1. monoclinic Ti2CoPtSi2(010) surface (P2_1/m, #11), 7.4-Å-thick slab: GGA-PBEsol near-Fermi-level density of states (DOS, window half-width ≈ 0.2 eV) 0.944 states/eV per atom